First-principles data

* Ga38As33 (P31m): r²SCAN+rVV10 volume 22.7 Å³/atom
* Pt3Rh4Se11S2 (P3): r²SCAN+rVV10 volume 19.7 Å³/atom
* Ba4Al9 (I4/mmm): r²SCAN volume 30.6 Å³/atom
* LiMnPt2 (I4/mmm): r²SCAN volume 14.0 Å³/atom